First-principles data

At the r²SCAN+rVV10 level, an O atom (bonded to C and Al, and to Al of the surface) of intact adsorbed AlMe2(OiPr) on bare α-Al2O3(0001) (coverage 0.73 per nm²) (remark: at best metastable, as a reacted form is lower) shows an O-C bond distance of 1.44 Å, an O-Al bond distance of 1.91 Å, an O(adsorbate)-Al(surface) bond distance of 1.86 Å and a height above the topmost non-hydrogen atom of the adsorbate-free surface of 1.9 Å.
At the r²SCAN+rVV10 level, an O atom (in C6H14O3V; bonded to C and V; one of 2 alike) of the adsorbed product of the step O-H* + VO(OiPr)3 → O-VO(OiPr)2* + iPrOH on α-cristobalite SiO2(101) with 4.9 single silanols per nm² (coverage 0.61 per nm²) (remark: the product may have lower forms) shows an O-C bond distance of 1.44 Å, an O-V bond distance of 1.74 Å and a height above the topmost non-hydrogen atom of the adsorbate-free surface of 2.2 Å.
At the r²SCAN+rVV10 level, an O atom (in C2H3O2; bonded to C; accepting 2 H bonds from O) of reacted acetic acid (split into C2H3O2 (on Hf) and H (on O)) on surface-hydroxylated m-HfO2(001) (7.6 OH_br/nm²) (areal coverage of 0.95 per square nanometer) (remark: other products may be lower) shows an O-C bond distance of 1.25 Å, a minimum H-to-acceptor distance in H-bonds accepted from oxygen donors of 1.59 Å and a height above the topmost non-hydrogen atom of the adsorbate-free surface of 2.0 Å.
According to r²SCAN+rVV10, an O atom (in C9H10O3Ru; bonded to C and Ru) of reacted tricarbonyl(2,3-dimethylbutadiene)ruthenium (split into C8H10O2Ru (on Ru) and CO (on Ru)) on bare Ru(0001) (coverage 0.99 per nm²) (remark: other products may be lower) has an O-C bond distance of 1.24 Å, an O-Ru bond distance of 2.30 Å and a height above the topmost non-hydrogen atom of the adsorbate-free surface of 2.5 Å.
According to r²SCAN+rVV10, an O atom (in CO; bonded to C) of reacted COS (split into CO (on Cu) and S (on Cu)) on clean Cu(111) (areal coverage of 1.14 per square nanometer) (remark: other products may be lower) has an O-C bond distance of 1.16 Å and a height above the topmost non-hydrogen atom of the adsorbate-free surface of 2.6 Å.
At the r²SCAN+rVV10 level, an O atom (bonded to C, and to Ti of the surface) of intact adsorbed CO on clean (001) face of TiSi2 in the C54 structure (areal coverage of 0.64 per square nanometer) (remark: the thin slab distorts; the surface is metastable, as it has a lower form) shows an O-C bond distance of 1.32 Å, an O(adsorbate)-Ti(surface) bond distance of 1.96 Å and a height above the topmost non-hydrogen atom of the adsorbate-free surface of 1.9 Å.
At the r²SCAN+rVV10 level, an O atom (bonded to C; one of 3 alike) of intact adsorbed Mo(CO)6 on bare W(110) (coverage 0.88 per nm²) (remark: at best metastable, as a reacted form is lower) shows an O-C bond distance of 1.14 Å and a height above the topmost non-hydrogen atom of the adsorbate-free surface of 4.4 Å.
According to r²SCAN+rVV10, an O atom (in C10H9Co2O4; bonded to C, and to Ru of the surface) of reacted dicobalt hexacarbonyl tert-butylacetylene (split into C10H9Co2O4 (on Al and Ru), 2 × CO (on Ru) and H (on Ru)) on clean RuAl(110) slab (areal coverage of 1.00 per square nanometer) (remark: other products may be lower) has an O-C bond distance of 1.23 Å, an O(adsorbate)-Ru(surface) bond distance of 2.21 Å and a height above the topmost non-hydrogen atom of the adsorbate-free surface of 2.2 Å.
At the r²SCAN+rVV10 level, an O atom (bonded to C; the higher in binding energy of 2 such; one of 2 alike) of gaseous pentacarbonyliron (Fe(CO)5) (in the isolated-molecule limit) shows an O-C bond distance of 1.14 Å.
According to r²SCAN+rVV10, an O atom (in CO2; bonded to C, and to 2 Zn of the surface) of reacted CO2 (turned into CHO3 (with OH from the slab, on In and Zn)) on amorphous InGaZnO4 with 6.9 OH groups/nm² (areal coverage of 0.86 per square nanometer) (remark: one small patch, and a learned potential made the glass; the surface is metastable, as it has a lower form; other products may be lower) has an O-C bond distance of 1.28 Å, a shortest O–Zn_surf bond distance of 2.17 Å, a longest adsorbate–surface O–Zn bond of 2.21 Å and a height above the topmost non-hydrogen atom of the adsorbate-free surface of -0.4 Å.
At the r²SCAN+rVV10 level, an O atom (bonded to C, and to 2 Al of the surface) of intact adsorbed acetone on clean NiAl(110) slab (areal coverage of 1.08 per square nanometer) shows an O-C bond distance of 1.48 Å, a shortest O–Al_surf bond distance of 1.91 Å, a longest adsorbate–surface O–Al bond of 1.92 Å and a height above the topmost non-hydrogen atom of the adsorbate-free surface of 1.3 Å.
According to r²SCAN+rVV10, an O atom (bonded to C, and to 2 Mo of the surface) of intact adsorbed EtCOOH on Mo(110), with half a layer of O in threefold hollows (2×1) (coverage 0.89 per nm²) has an O-C bond distance of 1.26 Å, a shortest O–Mo_surf bond distance of 2.18 Å, a longest adsorbate–surface O–Mo bond of 2.31 Å and a height above the topmost non-hydrogen atom of the adsorbate-free surface of 0.7 Å.
According to r²SCAN+rVV10, an O atom (in C5H7O2; bonded to C, and to Zr of the surface; one of 2 alike) of reacted acetylacetone (enol) (split into C5H7O2 (on Zr) and H (on O)) on clean monoclinic ZrO2(-111) slab (areal coverage of 0.75 per square nanometer) (remark: other products may be lower) has an O-C bond distance of 1.28 Å, an O(adsorbate)-Zr(surface) bond distance of 2.14 Å and a height above the topmost non-hydrogen atom of the adsorbate-free surface of 1.0 Å.
According to r²SCAN+rVV10, an O atom (in C4H12HfO4; bonded to C and Hf, and to Si of the surface) of reacted Hf(OMe)4 (inserted into a surface Ge-Si bond) on (100)-oriented Si0.5Ge0.5 in the 2×1 dimer reconstruction with one chemisorbed H at every dimer atom (areal coverage of 0.82 per square nanometer) (remark: one random arrangement of the alloy; other products may be lower) has an O-C bond distance of 1.46 Å, an O-Hf bond distance of 2.29 Å, an O(adsorbate)-Si(surface) bond distance of 1.72 Å and a height above the topmost non-hydrogen atom of the adsorbate-free surface of 1.6 Å.
According to r²SCAN+rVV10, an O atom (bonded to C, and to Rh of the surface; accepting an H bond from O) of intact adsorbed hexafluoroacetylacetone (enol) on clean Rh(111) (areal coverage of 1.01 per square nanometer) has an O-C bond distance of 1.37 Å, an O(adsorbate)-Rh(surface) bond distance of 2.05 Å, a H···acceptor distance of the hydrogen bond accepted from O of 1.65 Å and a height above the topmost non-hydrogen atom of the adsorbate-free surface of 2.0 Å.
According to r²SCAN+rVV10, an O atom (bonded to C and Co; one of 6 alike) of gaseous tris(acetylacetonato)cobalt (Co(acac)3) (isolated molecule) has an O-C bond distance of 1.27 Å and an O-Co bond distance of 1.88 Å.
At the r2SCAN meta-GGA level, the C_{Si}-O_{i} complex in 4H-silicon carbide (4H polytype, 0 charge state, C1 symmetry) shows a d(O–C) at the defect of 1.413 Å, a minimum C-C bond distance at the defect site of 1.557 Å and a total magnetic moment (spin contribution) of 0 μB.
According to r²SCAN+rVV10, an O atom (in CH2O2; bonded to C, and to Si of the surface) of reacted HCOOH (inserted into a surface Si-Si bond) on 2×1-reconstructed Si(100) slab with both atoms of every dimer singly Cl-terminated (areal coverage of 0.85 per square nanometer) (remark: other products may be lower) has an O-C bond distance of 1.42 Å, an O(adsorbate)-Si(surface) bond distance of 1.65 Å and a height above the topmost non-hydrogen atom of the adsorbate-free surface of -1.1 Å.
According to r²SCAN+rVV10, an O atom (bonded to C and Si, and to Si of the surface; one of 3 alike) of intact adsorbed Si(OEt)4 on CoSi2(111) (bare, Si-Co-Si termination) (areal coverage of 0.91 per square nanometer) has an O-C bond distance of 1.47 Å, an O-Si bond distance of 1.87 Å, an O(adsorbate)-Si(surface) bond distance of 1.80 Å and a height above the topmost non-hydrogen atom of the adsorbate-free surface of 1.7 Å.
According to RPBE at r²SCAN's lattice, C on N's site next to interstitial O in β-Si3N4 in P63/m (charge +1, Cs symmetry) has a d(O–C) at the defect of 1.251 Å.
At the r²SCAN+rVV10 level, an O atom (in C9H21O3Ti; bonded to C and Ti; accepting an H bond from O; one of 3 alike) of the adsorbed product of the step O-H* + Ti(OiPr)4 → O-Ti(OiPr)3* + iPrOH on hydroxylated anatase TiO2(001) at a terminal OH coverage of 4.7 nm⁻² (areal coverage of 0.78 per square nanometer) (remark: the real surface's full reconstruction is left out; the product may have lower forms) shows an O-C bond distance of 1.44 Å, an O-Ti bond distance of 1.89 Å, a H···acceptor distance of the hydrogen bond accepted from O of 1.52 Å and a height above the topmost non-hydrogen atom of the adsorbate-free surface of 1.5 Å.
According to r²SCAN+rVV10, an O atom (bonded to C) of gaseous isocyanic acid (HNCO) (in the isolated-molecule limit) has an O-C bond distance of 1.16 Å.
According to r²SCAN+rVV10, an O atom (bonded to C; one of 3 alike) of gaseous tricarbonyl(nitrosyl)cobalt (Co(CO)3(NO)) (isolated molecule) has an O-C bond distance of 1.14 Å.
According to r²SCAN+rVV10, an O atom (bonded to C and Ti; one of 3 alike) of gaseous trimethoxo(pentamethylcyclopentadienyl)titanium (Ti(C5Me5)(OMe)3) (in the isolated-molecule limit) has an O-C bond distance of 1.40 Å and an O-Ti bond distance of 1.83 Å.